According to HSE06 hybrid DFT, RbCuSe4 (P2_12_12_1, orthorhombic) has a computed electronic band gap of 1.84 eV.

According to HSE06 hybrid DFT, Cs2AgAl3F12 (R-3m, rhombohedral) has a computed electronic band gap of 5.83 eV.

At the DD-r2SCANH with spin-orbit coupling level, Cu2ZnSiS4 (Pmn21) shows a computed electronic band gap of 2.88 eV. Experimentally, it has an optical gap of 3.25 eV (orthorhombic wurtz-stannite, optical band edge).

At the HSE06 hybrid DFT level, Ca2Ta2O7 (Fd-3m) shows a computed electronic band gap of 3.80 eV.